Simulation summary

1. the transition state of the gas-phase ligand exchange SiHF3 + BH3 → SiH2F2 + BH2F, singlet path: ωB97X-D3(BJ) B-F distance (forming bond) 1.57 Å, B-F Mayer bond order (forming bond) 0.56